compound	symmetry	system	method	remark	result
Ir	Fm-3m, No. 225	decohesion at a (111) layer of interstitial hydrogen atoms, 5.21 H per nm² or 1 per 3 primitive cells of the plane, neutral cell, cut between atomic planes 2.22 Å apart	RPBE on rescaled r2SCAN geometries	not checked against measurements	change in the rigid work of separation per H atom (from the pure crystal's) -1.29 eV; peak traction (in rigid separation, estimated at r2SCAN's peak opening) 30.2 GPa; relative change in the peak traction (from the pure crystal's, estimated at r2SCAN's peak opening) -19.7 %
clean Co(0001)	-	surface Co atom (bonded to 9 Co, and to 2 C of the adsorbate; 0.2 Å above the adsorbate-free surface's top heavy atom; one of 2 alike) beside intact adsorbed RuCp2, coverage 1.19 per nm²	RPBE ΔSCF on r2SCAN+rVV10 geometries	its lab check passed, but had no case like this; partly dissociated, with a bond stretched by over 18%; at best metastable, as a reacted form is lower; about the mean of a spin-split line	core-level Co 2p3/2 binding-energy shift (relative to the substrate's own line) -0.14 eV
Si(100)-(2×1), with one H on each dimer atom	-	band of the C-C stretch of CH bonded to two C and Hf (mixed with the bend of CH bonded to two C and Hf; C-C stretch of CH3 bonded to C; the highest in wavenumber of 3 such; 2 modes per cell) at the reacting site after the step Si-H* + Hf(MeCp)2Me(OMe) → Si-Hf(MeCp)2(OMe)* + CH4, 1.2 nm² cell	r2SCAN+rVV10	not checked against measurements; the product may have lower forms	infrared intensity (per cell, field normal to the surface) 5.6 km/mol
extra Ir atom in organosilicate glass (SiCOH) with one methyl group to each Si	-	charge 0, mean over cells' lowest sites	r2SCAN meta-GGA	not checked against measurements; the glass is a bond-switching model	solution energy (against bulk Ir) 3.93 eV; solution energy (against a free Ir atom) -3.17 eV
hydroxylated wz-ZnO(0001) (5.6 μ-OH nm⁻²)	-	surface O atom (bonded to 2 Zn, and to Ga of the adsorbate; 0.2 Å above the adsorbate-free surface's top heavy atom) beside the adsorbed product of the step O-H* + GaCl3 → O-GaCl2* + HCl, coverage 0.92 per nm²	HSE06 ΔSCF on r2SCAN+rVV10 geometries	its lab check passed, but had no case like this; the slab has an unscreened polarization field; the slab's own field lowers the top's lines by roughly 0.2 eV against the substrate's; the product may have lower forms	core-level O 1s binding energy (from the vacuum level of the adsorbate-free surface, calibrated to one measured line) 532.72 eV; core-level O 1s binding-energy shift (relative to the substrate's own line) -0.40 eV
the reaction CH3OH* → CH3* + OH* on Rh(111) precovered with 1.3 acac per nm²	-	1.57 nm² cell, acac: acetylacetonate	harmonic transition-state theory on r2SCAN+rVV10//rev-vdW-DF2	the same calculation in rev-vdW-DF2 missed its lab check on clean surfaces' barriers; the slab's lower magnetic state isn't used	log10 of the forward rate constant in s⁻¹ (200 °C) -7.6; log10 of the forward rate constant in s⁻¹ (300 °C) -4.0; log10 of the forward rate constant in s⁻¹ (400 °C) -1.4; log10 of the backward rate constant in s⁻¹ (300 °C, per site at unit coverages) -7.2; log10 of the reaction probability per collision from the gas (300 °C, if the layer doesn't block it) -12.3
an O vacancy with 2 N in place of 2 O beside it near the interface of Al2O3 on Si(001)	-	0.2 Å into the amorphous Al2O3 from interface 1, the upper (001) face of Si against Al2O3	r2SCAN meta-GGA	one site in one model; one charge is only metastable; includes a wider rearrangement of the stack; its rebonding leaves an atom further out short of a bond; the same calculation in HSE06 missed its lab check	transition level above valence band of Si (-1/-2) -0.18 eV
m-HfO2	-	strontium–vacancy complex (SrHf–VO), on the O site with 3 Hf neighbours at a mean 2.08 Å, net spin 0 μB at charge 0 and 1 μB at charge -1	DD-r2SCAN + one-dimensional multiphonon theory with HSE06 coupling	from an extrapolated curve; such values missed their lab check badly, and real capture can be far faster	direct multiphonon capture cross-section at 300 K (electron capture at charge 0) 6e-15 cm²